Simulation summary

| Crystal | Symmetry | Method | AFQMC volume correction [%] |
|---|---|---|---|
| strontium bromide | C2/m, no. 12 | AFQMC on the volume (against r2SCAN) | -4.3 |
| wurtzite magnesium selenide | - | AFQMC on the volume (against r2SCAN) | -1.0 |
| GaB4O6N | P63mc, no. 186 | AFQMC on the volume (against r2SCAN) | 0.0 |